{"compound": "β-Ga2O3", "system": "iron at an interstitial site", "method": "HSE06", "nearest-neighbor Fe-O distance (charge state +4) [Å]": 1.86, "nearest-neighbor Fe-O distance (charge state +3) [Å]": 1.85, "nearest-neighbor Fe-O distance (charge state +2) [Å]": 1.78, "nearest-neighbor Fe-O distance (charge state +1) [Å]": 1.82}
{"compound": "α-quartz GeO2", "space_group": "P3121", "system": "Fe on Ge's site", "method": "r2SCAN", "nearest-neighbor Fe-O distance (charge state +2) [Å]": 1.66, "off-centre displacement of the Fe atom at charge +2 [Å]": 0.06, "nearest-neighbor Fe-O distance (charge state +1) [Å]": 1.71, "off-centre displacement of the Fe atom at charge +1 [Å]": 0.01, "nearest-neighbor Fe-O distance (charge state 0) [Å]": 1.76, "off-centre displacement of the Fe atom at charge 0 [Å]": 0.08}
{"compound": "HfSiO4", "space_group": "I41/amd", "system": "Fe on Hf's site", "method": "DD-RSH-CAM", "remark": "this charge state isn't settled", "nearest-neighbor Fe-O distance (charge state -4) [Å]": 2.12, "off-centre displacement of the Fe atom at charge -4 [Å]": 0.12}
{"compound": "ordered Hf0.5Zr0.5O2", "space_group": "Cmmm", "system": "iron substitutional on hafnium", "method": "HSE06", "nearest-neighbor Fe-O distance (charge state +2) [Å]": 1.81, "off-centre displacement of the Fe atom at charge +2 [Å]": 0.14, "nearest-neighbor Fe-O distance (charge state +1) [Å]": 1.89, "off-centre displacement of the Fe atom at charge +1 [Å]": 0.00, "nearest-neighbor Fe-O distance (charge state 0) [Å]": 1.92, "off-centre displacement of the Fe atom at charge 0 [Å]": 0.00}
{"compound": "cassiterite (SnO2)", "system": "iron substitutional on tin", "method": "r2SCAN", "remark": "this charge state isn't settled", "nearest-neighbor Fe-O distance (charge state +1) [Å]": 1.89, "off-centre displacement of the Fe atom at charge +1 [Å]": 0.00, "nearest-neighbor Fe-O distance (charge state 0) [Å]": 1.92, "off-centre displacement of the Fe atom at charge 0 [Å]": 0.00}
{"compound": "tetragonal BaTiO3", "space_group": "P4mm", "system": "Fe on Ba's site", "method": "HSE06", "remark": "the perfect host is probably unstable at 0 K; this charge state isn't settled", "nearest-neighbor Fe-O distance (charge state +2) [Å]": 1.80, "off-centre displacement of the Fe atom at charge +2 [Å]": 1.36, "nearest-neighbor Fe-O distance (charge state +1) [Å]": 1.84, "off-centre displacement of the Fe atom at charge +1 [Å]": 1.46, "nearest-neighbor Fe-O distance (charge state 0) [Å]": 2.03, "off-centre displacement of the Fe atom at charge 0 [Å]": 1.17}
{"compound": "α-Al2O3", "space_group": "R-3c", "system": "iron substitutional on aluminum", "method": "DD-RSH-CAM", "nearest-neighbor Fe-O distance (charge state 0) [Å]": 1.93, "off-centre displacement of the Fe atom at charge 0 [Å]": 0.05, "nearest-neighbor Fe-O distance (charge state -1) [Å]": 1.95, "off-centre displacement of the Fe atom at charge -1 [Å]": 0.11, "nearest-neighbor Fe-O distance (charge state -2) [Å]": 2.02, "off-centre displacement of the Fe atom at charge -2 [Å]": 0.22}